Simulation summary

At the HSE06 level, trigonal In3AuRh2Y3 (No. 157) shows a N(E) within ~0.4 eV of E_F of 0.521 states/eV per atom.